Simulation summary

Co4Ag5Sn3 in P3m1 by PBEsol → average DOS within approximately ±0.4 eV of the Fermi level 0.789 states/eV per atom, spin polarization near EF -46.11 %, maximum local spin moment 1.710 μB
W2MoSe9 in Cmmm by PBE → average DOS within approximately ±0.4 eV of the Fermi level 0.818 states/eV per atom
RuPtAg2Al8 in C2, at the lattice parameters of RuPtCu2Al8 by r2SCAN → average DOS within approximately ±0.4 eV of the Fermi level 0.396 states/eV per atom
NiO, atomically thin sheet by r2SCAN → average DOS within approximately ±0.4 eV of the Fermi level 0.580 states/eV per atom, spin polarization near EF -54.95 %, maximum local spin moment 1.187 μB